First-principles data

r²SCAN run on Heusler Ru2TaAl (Fm-3m), (100) surface finished: vacuum work function = 3.48 eV
r²SCAN run on ordered TaRu₂Sn₀.₅Ge₀.₅ (I4₁/amd, #141), (102)-oriented surface finished: vacuum work function = 4.36 eV
r²SCAN+rVV10 run on Al₈Cr₃Te₁₆ (P3̄m1, #164), (0001)-oriented surface finished: vacuum work function = 3.76 eV
r²SCAN run on Co₉Ga₈Sb₂ (P1̄, #2), (122)-oriented surface finished: vacuum work function = 4.62 eV
r²SCAN run on manganese monoboride (Cmcm, #63), (130)-oriented surface finished: vacuum work function = 4.44 eV
r²SCAN run on TiMo₂Au (P4₂/mmc, #131), (102)-oriented surface finished: vacuum work function = 4.37 eV
r²SCAN run on Y₃Cd₂Ga₄Si₂ (P3̄m1, #164), (0001)-oriented surface finished: vacuum work function = 3.89 eV
r²SCAN+rVV10 run on Tb₅Ag₂Sb (I4/mcm, #140), (114)-oriented surface finished: vacuum work function = 3.29 eV
r²SCAN run on Zr₂W₃Re (P6₃/mmc, #194), (112̄2)-oriented surface finished: vacuum work function = 4.03 eV
r²SCAN run on Th₅AgIn₂ (I4/mcm, #140), (101)-oriented surface finished: vacuum work function = 3.40 eV
r²SCAN run on Sc₂Rh₃Al₉ (C2/c, #15), (101̄)-oriented surface finished: vacuum work function = 3.88 eV
r²SCAN+rVV10 run on Pr₂Os₂I (P6₃/mmc, #194), (0001)-oriented surface finished: vacuum work function = 3.61 eV
r²SCAN run on Sc₂MoAl₃ (R3̄m, #166), (123̄2)-oriented surface finished: vacuum work function = 3.79 eV
r²SCAN run on Mg₄Ti₆O₄N₅ (Cmmm, #65), (010)-oriented surface finished: vacuum work function = 1.62 eV
r²SCAN+rVV10 run on PdInTe₂ (P3̄m1, #164), (0001)-oriented surface finished: vacuum work function = 4.10 eV
r²SCAN run on NiAl3 (Cmcm), (112) surface, no spin finished: vacuum work function = 4.36 eV